{"compound": "2H-WSe2", "system": "Cl_Se-H_i complex, 2H polytype, at the measured lattice, charge 0, atom: Se with 3 W at 2.50 to 2.54 Å, 3.8 Å from the defect", "method": "HSE06 ΔSCF on r²SCAN geometries", "remark": "such values missed their lab check, which had only other elements", "Se 3d BE shift vs. pristine crystal [eV]": -0.12}